Computed values

## orthorhombic Ru2Ni (space group Pnma, #62), in the Co2Ni lattice
vdW-DF-C09 results
computed electronic band gap: 0.00 eV